DFT results

According to r²SCAN+D3(BJ), triclinic C8H6BrN3O2 [P-1] (+2.4% biaxial strain in the (001) plane, other dimensions held) has a calculated smallest direct gap of 3.249 eV.
According to sX-LDA, SrCaAg2O4 [C2/c] (remark: doubtful: it includes the strain energy of another functional's geometry) has an energy relative to the P-1 order of 2.539 meV/atom.